Simulation summary

| Compound | Space group | Case | Theory | Substitution energy E_sub [eV] |
|---|---|---|---|---|
| SbTe | P-3m1, no. 164 | Be-for-Sb substitution (site 2 of 3), 1 out of 18 | optPBE-vdW | 0.29 |